DFT results

Q: What does ωB97X-D3(BJ) give for the product complex of the gas-phase ligand exchange MoO2(acac)2 + SiH2Cl2 → MoO2(acac)Cl + SiH2ClOC(CH3)(CHC(CH3)(O)) (singlet; acac: acetylacetonate)?
A: The scissile Mo–O bond distance is 4.28 angstrom, the Mo–O Mayer BO (bond cleaved in the reaction) is 0.00, the scissile Si–Cl bond distance is 6.23 angstrom, the Si–Cl Mayer BO (bond cleaved in the reaction) is 0.00, the Mo–Cl distance (bond formed in the reaction) is 2.31 angstrom and the Mo-Cl MBO (bond formed on reaction) is 0.97.